Relaxed structures from a DFT study of Na on Zn's site at the perfect basal screw dislocation in ZnO (P63mc)

They can include metastable forms and reference structures, such as a clean host or a free molecule. Learned potentials proposed many of the starting structures, and made any amorphous part.

The defect in the dipole's cell (NaO288Zn287, charge +1), relaxed in r2SCAN:
576
Lattice="16.8602 -15.5683 1.6174 16.7856 15.5684 -1.618 0 0 12.941" pbc="T T T"
O 23.562 7.495 -0.706
Zn 10.482 8.08 -0.648
O 12.349 7.469 -0.464
Zn 21.712 8.107 -0.481
O 21.71 10.088 -0.469
Zn 12.349 10.681 -0.48
O 21.715 4.888 -0.379
Zn 12.359 5.493 -0.392
O 17.963 7.487 -0.382
Zn 16.095 8.102 -0.378
O 16.094 10.078 -0.386
Zn 17.964 10.7 -0.38
O 16.105 4.885 -0.295
Zn 17.972 5.512 -0.289
O 17.956 12.676 -0.303
Zn 16.087 13.293 -0.298
O 12.338 2.276 -0.179
Zn 21.755 2.91 -0.187
O 17.96 2.293 -0.114
Zn 16.096 2.912 -0.116
O 16.146 -0.299 0.138
Zn 18.014 0.325 0.14
Zn 30.121 2.907 0.15
O 21.773 -0.303 0.213
Zn 12.384 0.313 0.197
O 26.492 2.205 0.238
O 3.93 2.284 0.206
O 18.008 -2.89 0.314
Zn 16.138 -2.272 0.301
Zn 23.626 0.39 0.333
O 12.393 -2.902 0.38
Zn 21.759 -2.269 0.416
O 10.54 -0.307 0.412
Zn 7.712 2.856 0.46
O 23.618 -2.89 0.63
Zn 10.53 -2.274 0.579
O 7.713 4.835 0.591
Zn 26.368 5.492 0.572
O 10.534 -5.489 0.661
Zn 23.62 -4.866 0.664
O 27.347 -5.51 0.949
Zn 24.516 8.048 0.935
Zn 6.796 -4.872 0.967
O 6.786 -2.886 1.008
Zn 27.344 -2.281 1.045
O 24.536 5.07 1.019
Zn 9.548 5.465 1.009
O 9.543 7.446 0.97
O 20.767 7.486 1.136
O 13.29 10.067 1.139
Zn 20.771 10.703 1.15
O 29.206 -2.915 1.233
Zn 4.926 -2.278 1.222
O 27.355 -0.33 1.227
O 13.302 4.874 1.225
Zn 20.783 5.508 1.239
O 15.157 7.479 1.239
Zn 13.289 8.092 1.154
Zn 18.904 8.106 1.236
O 18.901 10.082 1.237
Zn 15.155 10.694 1.233
Zn 6.78 0.343 1.29
O 9.486 2.241 1.256
O 18.91 4.892 1.328
Zn 15.166 5.503 1.321
O 15.148 12.669 1.318
Zn 18.897 13.297 1.316
O 4.934 -0.302 1.431
Zn 29.191 0.31 1.415
O 20.764 2.294 1.435
Zn 13.286 2.905 1.439
Na 24.601 2.866 1.361
O 32.953 -0.303 1.482
Zn 1.176 0.322 1.491
O 15.152 2.288 1.5
Zn 18.908 2.918 1.497
O 15.203 -13.283 1.729
Zn 18.933 -12.655 1.746
O 13.338 -0.305 1.818
O 18.958 -0.295 1.76
Zn 15.199 0.318 1.753
Zn 20.834 0.341 1.823
O 29.203 2.269 1.778
Zn 4.877 2.91 1.826
O 18.945 -10.681 1.912
Zn 15.206 -10.062 1.907
O 15.201 -2.895 1.92
Zn 18.95 -2.267 1.929
Zn 27.339 2.883 1.879
O 13.344 -10.692 1.99
Zn 20.812 -10.063 2.001
O 15.202 -8.087 1.992
Zn 18.943 -7.47 2.004
O 18.945 -5.495 2.004
Zn 15.202 -4.87 2.001
O 20.807 -2.916 2.021
Zn 13.33 -2.276 1.995
O 24.583 -0.26 2.025
Zn 9.548 0.325 2.019
O 20.811 -8.088 2.106
Zn 13.331 -7.469 2.074
O 13.338 -5.494 2.093
Zn 20.815 -4.889 2.09
O 6.707 2.246 2.052
O 9.606 -8.078 2.246
O 9.574 -2.899 2.198
Zn 24.556 -2.23 2.241
O 27.335 4.843 2.187
Zn 6.761 5.467 2.212
Zn 24.55 -7.49 2.302
O 24.553 -5.51 2.283
Zn 9.582 -4.883 2.282
O 7.733 -5.514 2.579
Zn 26.403 -4.874 2.567
Zn 7.742 -2.261 2.632
O 10.506 4.851 2.627
Zn 23.575 5.504 2.636
O 23.556 7.498 2.572
Zn 10.483 8.081 2.585
O 26.383 -2.9 2.658
O 3.977 -2.888 2.837
Zn 26.343 0.357 2.824
Zn 12.359 5.492 2.843
O 12.348 7.468 2.771
Zn 21.704 8.11 2.758
O 16.094 10.078 2.85
O 21.709 10.09 2.768
Zn 12.345 10.69 2.754
Zn 30.139 -2.28 2.853
O 7.792 -0.285 2.864
Zn 10.483 2.888 2.875
O 16.104 4.884 2.939
O 21.705 4.894 2.869
Zn 17.971 5.512 2.944
O 17.963 7.487 2.853
Zn 16.095 8.103 2.857
Zn 17.964 10.701 2.856
O 17.956 12.677 2.931
Zn 16.087 13.294 2.936
O 30.148 -0.312 3.031
O 2.12 -0.298 3.105
Zn 3.987 0.329 3.057
Zn 32.007 0.318 3.1
O 23.369 2.144 3.102
O 12.339 2.276 3.055
O 17.959 2.293 3.117
Zn 16.093 2.912 3.116
Zn 21.641 2.923 3.1
O 17.996 -13.28 3.363
Zn 16.131 -12.658 3.351
O 16.143 -0.299 3.373
Zn 12.385 0.313 3.431
Zn 18.012 0.324 3.373
O 3.931 2.282 3.441
Zn 30.116 2.913 3.398
O 16.141 -10.686 3.526
Zn 18.007 -10.062 3.53
O 18.009 -2.894 3.546
Zn 16.138 -2.273 3.536
O 21.704 -0.359 3.458
O 26.283 2.279 3.516
O 21.752 -10.685 3.619
Zn 12.395 -10.071 3.606
O 18.005 -8.088 3.622
Zn 16.137 -7.465 3.61
O 16.141 -5.49 3.62
Zn 18.01 -4.869 3.619
O 12.393 -2.903 3.615
O 10.541 -0.307 3.646
O 12.394 -8.096 3.69
Zn 21.756 -7.478 3.723
O 21.757 -5.498 3.715
Zn 12.393 -4.877 3.708
Zn 21.733 -2.313 3.65
Zn 23.554 0.3 3.65
Zn 7.713 2.857 3.695
Zn 10.531 -2.274 3.809
O 7.714 4.836 3.825
Zn 26.36 5.461 3.798
O 23.612 -8.119 3.922
Zn 10.525 -7.474 3.874
O 10.533 -5.494 3.906
Zn 23.619 -4.866 3.897
O 23.61 -2.888 3.863
O 27.346 -5.509 4.18
Zn 6.796 -4.875 4.192
O 6.787 -2.889 4.242
Zn 9.548 5.468 4.244
O 9.543 7.449 4.204
Zn 24.518 8.095 4.177
Zn 27.337 -2.255 4.273
O 24.529 4.844 4.263
O 27.339 -0.289 4.437
O 20.762 7.491 4.378
Zn 13.288 8.094 4.387
O 13.288 10.07 4.37
Zn 20.772 10.701 4.388
O 29.195 -2.904 4.467
Zn 4.927 -2.28 4.458
Zn 6.781 0.344 4.523
O 9.487 2.241 4.491
Zn 24.494 2.867 4.467
O 13.302 4.874 4.46
Zn 20.77 5.518 4.486
O 15.157 7.48 4.474
Zn 18.899 8.108 4.474
O 18.901 10.084 4.473
Zn 15.154 10.697 4.467
Zn 29.189 0.32 4.643
O 18.9 4.896 4.567
Zn 15.166 5.505 4.556
O 15.146 12.672 4.551
Zn 18.899 13.296 4.55
O 4.936 -0.303 4.666
O 32.954 -0.302 4.715
Zn 1.176 0.322 4.725
O 15.153 2.288 4.735
O 20.696 2.278 4.725
Zn 13.286 2.905 4.674
Zn 18.859 2.925 4.754
O 15.194 -13.283 4.97
Zn 18.934 -12.655 4.981
O 18.929 -0.307 5.004
Zn 15.199 0.318 4.988
O 29.148 2.282 5.004
O 18.945 -10.681 5.148
Zn 15.203 -10.061 5.143
O 13.337 -0.305 5.053
Zn 20.797 0.328 5.062
Zn 4.879 2.911 5.059
Zn 27.283 2.898 5.141
O 13.339 -10.689 5.227
Zn 20.812 -10.062 5.236
O 15.201 -8.087 5.228
Zn 18.942 -7.469 5.239
O 18.943 -5.493 5.24
Zn 15.201 -4.871 5.236
O 15.201 -2.896 5.155
Zn 13.329 -2.277 5.23
Zn 18.94 -2.277 5.169
O 20.81 -8.086 5.342
Zn 13.33 -7.471 5.307
O 13.337 -5.496 5.327
Zn 20.813 -4.887 5.336
O 20.801 -2.912 5.281
O 24.6 -0.303 5.287
Zn 9.549 0.324 5.253
O 6.709 2.247 5.286
O 9.575 -2.888 5.434
O 27.323 4.859 5.425
Zn 6.762 5.468 5.446
O 9.581 -8.12 5.484
Zn 24.551 -7.485 5.537
O 24.554 -5.504 5.519
Zn 9.586 -4.865 5.518
Zn 24.559 -2.266 5.486
O 7.735 -5.491 5.819
Zn 26.409 -4.874 5.8
O 23.573 7.459 5.791
Zn 10.483 8.082 5.821
O 26.398 -2.899 5.889
Zn 7.741 -2.257 5.865
O 10.506 4.851 5.862
Zn 23.582 5.478 5.88
O 12.349 7.469 6.005
Zn 21.719 8.101 5.992
O 21.716 10.08 6.003
Zn 12.348 10.688 5.989
O 3.979 -2.889 6.074
Zn 30.138 -2.275 6.085
O 7.792 -0.282 6.099
Zn 26.358 0.342 6.072
O 23.524 2.249 6.148
Zn 10.482 2.888 6.109
O 21.713 4.886 6.097
Zn 12.359 5.493 6.077
O 17.961 7.488 6.092
Zn 16.093 8.104 6.093
O 16.094 10.079 6.083
Zn 17.963 10.702 6.092
O 16.1 4.886 6.176
Zn 17.966 5.515 6.186
O 17.957 12.677 6.166
Zn 16.088 13.294 6.169
O 2.122 -0.299 6.338
O 30.145 -0.304 6.256
Zn 3.989 0.331 6.29
Zn 32.008 0.32 6.332
O 12.339 2.277 6.29
Zn 21.696 2.91 6.301
O 17.94 2.29 6.375
Zn 16.079 2.914 6.36
O 17.996 -13.279 6.597
Zn 16.133 -12.655 6.584
O 16.134 -0.302 6.613
Zn 18.001 0.323 6.619
Zn 30.102 2.914 6.614
O 21.75 -0.307 6.688
Zn 12.386 0.315 6.667
O 3.933 2.284 6.674
O 16.141 -10.683 6.76
Zn 12.389 -10.068 6.841
Zn 18.007 -10.059 6.765
Zn 16.137 -7.464 6.845
O 12.391 -2.905 6.85
O 18.003 -2.894 6.79
Zn 16.133 -2.274 6.773
O 26.314 2.26 6.788
O 21.753 -10.684 6.853
O 12.389 -8.093 6.923
O 18.005 -8.085 6.859
O 16.14 -5.489 6.856
Zn 12.39 -4.879 6.942
Zn 18.008 -4.869 6.858
Zn 21.749 -2.277 6.887
O 10.541 -0.303 6.882
Zn 23.594 0.355 6.86
Zn 7.713 2.858 6.93
Zn 21.757 -7.479 6.96
O 21.758 -5.5 6.954
Zn 10.532 -2.268 7.046
Zn 26.373 5.479 7.048
Zn 10.52 -7.481 7.1
O 10.53 -5.501 7.136
Zn 23.619 -4.869 7.138
O 23.609 -2.891 7.11
O 7.714 4.837 7.06
O 23.613 -8.119 7.156
O 27.348 -5.508 7.416
Zn 6.793 -4.858 7.433
O 9.544 7.447 7.439
Zn 24.517 8.09 7.405
O 6.786 -2.878 7.478
Zn 27.345 -2.265 7.511
O 24.545 4.856 7.5
Zn 9.549 5.466 7.479
O 20.77 7.486 7.608
Zn 13.288 8.093 7.623
O 13.291 10.068 7.605
Zn 20.774 10.698 7.621
O 29.204 -2.906 7.702
Zn 4.924 -2.274 7.694
O 27.355 -0.301 7.672
O 9.487 2.244 7.727
Zn 24.555 2.88 7.688
O 13.3 4.875 7.696
Zn 20.777 5.511 7.715
O 15.156 7.48 7.71
Zn 18.906 8.107 7.708
O 18.902 10.083 7.708
Zn 15.156 10.696 7.702
Zn 6.78 0.346 7.759
O 18.908 4.891 7.799
Zn 15.163 5.506 7.794
O 15.153 12.67 7.786
Zn 18.898 13.295 7.786
O 4.934 -0.299 7.902
O 32.957 -0.301 7.944
Zn 29.2 0.319 7.881
O 20.751 2.288 7.93
Zn 13.281 2.907 7.912
Zn 1.18 0.322 7.958
O 15.146 2.288 7.978
Zn 18.898 2.918 7.981
O 15.184 -13.279 8.196
Zn 18.938 -12.653 8.213
O 18.95 -0.299 8.237
Zn 15.195 0.318 8.229
O 29.171 2.28 8.237
O 13.334 -0.306 8.29
Zn 20.817 0.338 8.302
Zn 4.878 2.91 8.295
O 18.947 -10.68 8.381
Zn 15.2 -10.06 8.376
O 15.198 -2.895 8.393
Zn 18.945 -2.271 8.404
Zn 27.318 2.908 8.399
O 13.337 -10.688 8.457
Zn 20.813 -10.062 8.471
O 15.199 -8.085 8.462
Zn 13.33 -7.467 8.538
Zn 18.945 -7.463 8.474
O 18.949 -5.487 8.476
Zn 15.2 -4.87 8.472
O 20.811 -2.894 8.512
Zn 13.327 -2.277 8.465
O 24.607 -0.278 8.507
Zn 9.549 0.329 8.489
O 6.708 2.248 8.521
O 20.81 -8.088 8.577
O 13.336 -5.493 8.561
Zn 20.818 -4.871 8.569
O 9.584 -8.108 8.72
Zn 9.586 -4.869 8.749
O 9.574 -2.89 8.667
Zn 24.561 -2.245 8.721
O 27.335 4.868 8.666
Zn 6.761 5.468 8.682
Zn 24.551 -7.489 8.773
O 24.557 -5.509 8.755
O 7.733 -5.496 9.049
Zn 26.408 -4.874 9.035
O 23.573 7.463 9.019
O 26.396 -2.899 9.123
Zn 7.743 -2.252 9.102
O 10.505 4.852 9.098
Zn 23.587 5.481 9.117
Zn 10.483 8.08 9.055
O 12.349 7.469 9.24
Zn 21.719 8.098 9.228
O 21.716 10.079 9.237
Zn 12.351 10.684 9.225
O 3.978 -2.892 9.308
Zn 30.144 -2.278 9.321
O 7.792 -0.278 9.335
Zn 26.371 0.346 9.304
O 23.546 2.263 9.311
Zn 10.48 2.889 9.347
O 21.717 4.892 9.332
Zn 12.359 5.493 9.314
O 17.962 7.487 9.323
Zn 16.095 8.103 9.328
O 16.094 10.079 9.319
Zn 17.964 10.701 9.326
O 16.103 4.885 9.409
Zn 17.97 5.513 9.416
O 17.957 12.677 9.402
Zn 16.088 13.293 9.407
O 30.16 -0.308 9.487
Zn 3.986 0.333 9.527
O 12.337 2.277 9.528
Zn 21.718 2.916 9.536
O 2.12 -0.299 9.575
Zn 32.02 0.32 9.566
O 17.956 2.293 9.598
Zn 16.092 2.913 9.591
O 17.999 -13.28 9.827
Zn 16.137 -12.652 9.806
O 16.143 -0.299 9.846
Zn 30.138 2.924 9.835
O 21.772 -0.294 9.924
Zn 12.384 0.315 9.904
Zn 18.011 0.327 9.852
O 3.93 2.285 9.91
O 16.144 -10.682 9.99
Zn 18.01 -10.057 9.998
O 18.007 -2.89 10.024
Zn 16.137 -2.272 10.008
O 26.324 2.263 10.011
O 21.752 -10.684 10.089
Zn 12.4 -10.059 10.077
O 18.007 -8.082 10.092
Zn 16.139 -7.461 10.077
O 16.143 -5.486 10.09
Zn 18.011 -4.865 10.093
O 12.391 -2.903 10.086
Zn 21.758 -2.265 10.124
O 10.54 -0.303 10.117
Zn 23.615 0.38 10.098
O 12.393 -8.085 10.157
Zn 21.756 -7.476 10.194
O 21.759 -5.498 10.186
Zn 12.392 -4.877 10.177
Zn 7.711 2.857 10.166
Zn 10.524 -7.473 10.337
O 23.614 -2.892 10.339
Zn 10.531 -2.269 10.281
O 7.713 4.836 10.296
Zn 26.372 5.484 10.289
O 23.612 -8.119 10.391
O 10.531 -5.495 10.369
Zn 23.62 -4.867 10.37
O 27.35 -5.51 10.649
Zn 24.519 8.102 10.633
Zn 6.792 -4.857 10.665
O 6.785 -2.877 10.711
Zn 27.352 -2.271 10.744
O 24.545 4.853 10.728
Zn 9.547 5.467 10.715
O 9.544 7.448 10.675
O 20.765 7.487 10.841
O 13.291 10.066 10.842
O 29.211 -2.912 10.936
Zn 4.923 -2.273 10.928
O 27.381 -0.311 10.891
Zn 24.559 2.87 10.923
O 13.302 4.875 10.931
Zn 20.778 5.511 10.949
O 15.158 7.478 10.945
Zn 13.289 8.09 10.859
Zn 18.902 8.106 10.942
O 18.902 10.083 10.942
Zn 15.155 10.695 10.938
Zn 20.773 10.7 10.853
Zn 6.779 0.345 10.995
O 9.485 2.241 10.963
O 18.906 4.895 11.033
Zn 15.167 5.503 11.028
O 15.149 12.67 11.023
Zn 18.898 13.296 11.022
O 4.933 -0.299 11.137
Zn 29.218 0.324 11.11
O 20.749 2.296 11.147
Zn 13.286 2.906 11.147
O 32.954 -0.302 11.186
Zn 1.178 0.321 11.196
O 15.152 2.289 11.209
Zn 18.901 2.923 11.21
O 15.211 -13.281 11.426
Zn 18.933 -12.654 11.448
O 13.337 -0.305 11.524
O 18.961 -0.296 11.468
Zn 15.198 0.319 11.461
Zn 20.828 0.35 11.536
O 29.224 2.283 11.45
Zn 4.876 2.91 11.531
O 18.945 -10.681 11.615
Zn 15.214 -10.056 11.61
O 15.2 -2.893 11.627
Zn 18.951 -2.268 11.638
Zn 27.366 2.914 11.604
O 13.35 -10.68 11.689
Zn 20.812 -10.063 11.706
O 15.205 -8.082 11.696
Zn 18.944 -7.463 11.71
O 18.95 -5.487 11.711
Zn 15.204 -4.868 11.706
O 20.815 -2.895 11.74
Zn 13.329 -2.276 11.701
O 24.647 -0.304 11.717
Zn 9.548 0.325 11.726
O 20.809 -8.089 11.811
Zn 13.336 -7.464 11.773
O 13.339 -5.49 11.796
Zn 20.819 -4.871 11.802
O 6.707 2.248 11.757
O 9.574 -2.886 11.902
O 27.347 4.882 11.894
Zn 6.761 5.465 11.917
O 9.585 -8.101 11.952
Zn 24.551 -7.489 12.008
O 24.557 -5.508 11.989
Zn 9.588 -4.863 11.985
Zn 24.572 -2.256 11.951
O 7.735 -5.485 12.279
Zn 26.411 -4.881 12.27
Zn 7.74 -2.257 12.339
O 10.505 4.851 12.333
Zn 23.586 5.498 12.343
O 26.406 -2.908 12.356
O 23.516 2.192 12.446
O 3.978 -2.89 12.542
Zn 26.411 0.35 12.523
Zn 30.14 -2.28 12.56
O 7.79 -0.282 12.571
Zn 10.482 2.888 12.581
O 30.149 -0.309 12.734
O 2.119 -0.299 12.812
Zn 3.986 0.331 12.763
Zn 32.011 0.317 12.806
O 17.999 -13.28 13.066
Zn 16.135 -12.656 13.051
O 16.143 -10.684 13.23
Zn 18.009 -10.06 13.234
O 21.751 -10.685 13.324
Zn 12.411 -10.057 13.312
O 18.006 -8.086 13.326
Zn 16.138 -7.462 13.316
O 16.143 -5.487 13.326
Zn 18.011 -4.865 13.327
O 12.401 -8.083 13.391
Zn 21.757 -7.481 13.427
O 21.762 -5.502 13.416
Zn 12.395 -4.876 13.414
O 23.613 -8.122 13.626
Zn 10.531 -7.469 13.568
